Task: estimate the derived from the RPA on formation and cohesion (on r²SCAN's orbitals) result for Zn2SnS4 (space group #121).
Answer: formation energy per sulfur atom in the random phase approximation -1.37 eV